YSc3Al4O12 in No. 6 | DFT (PBEsol) | calculated bandgap energy: 4.55 eV
Hf3SnSe6Te2 in No. 8, isolated sheet, 2 layers | HSE06+D3(BJ) | calculated bandgap energy: 0.00 eV
NaZnSeH in R-3m, Au substituting for Zn, 1 in 8 | DFT (r2SCAN) | unit-cell parameter a: 3.993 Å | c lattice constant: 32.04 Å | change in cell volume per atom: 0.575 %
BiSb2Te4 in R-3m | rVV10 | E_form: -0.10 eV/atom
ordered CuIn0.5Al0.5Te2(100) surface in No. 82, 6.1 Å film | DFT (r2SCAN) | EA: 3.99 eV
TiNbAl2 in No. 119, tin incorporated on the aluminum sublattice (SnAl) (site 1 of 2), 1 in 18 | AM05 | DOS near E_F (about ±0.4 eV): 0.678 states/eV per atom
Sr3Sn5 in No. 63, indium incorporated on the tin sublattice (InSn) (11-fold site), 1 in 20 | optB88-vdW | DOS near E_F (about ±0.4 eV): 0.422 states/eV per atom
Ti4TaRu in C2/m, (010) surface, 11.1 Å film | optB88-vdW (remark: doubtful: it includes the strain energy of another functional's geometry) | surface energy γ: 2.27 J/m2
ordered SrIrSi2.5Ge0.5 in No. 38 | DFT (LDA) | calculated bandgap energy: 0.00 eV
TiRuRhZn in F-43m, (110) surface, 10.6 Å film | DFT (LDA) | WF: 4.89 eV
Ti2Ru4PtAl3 in No. 160 | DFT (r2SCAN) | E_form: -0.95 eV/atom
CaCo2SiP in No. 107 | DFT (PBEsol) | DOS near E_F (about ±0.4 eV): 0.623 states/eV per atom
Ni3AgAl4 in P4/mmm, (110) surface, 6.1 Å film | DFT (LDA) | WF: 4.85 eV
vanadium(IV) oxide(100) surface in No. 87, 10.0 Å film | DFT (PBEsol) | magnetic moment per atom: 0.33 μB/atom
PtNiSb4 in No. 10, neutral platinum antisite on the antimony site (PtSb) (next to 2 Ni, 1 Pt and 1 Sb), 24-atom cell, from the pure elements | AM05 (remark: doubtful: it includes the strain energy of another functional's geometry) | defect formation energy: 1.49 eV
ZrSn3S7Se in No. 1, neutral vacancy on the sulfur sublattice (VS) (site 6 of 7), 24-atom cell, from the pure elements | SCAN+rVV10 (remark: doubtful: it includes the strain energy of another functional's geometry) | defect formation energy: 1.73 eV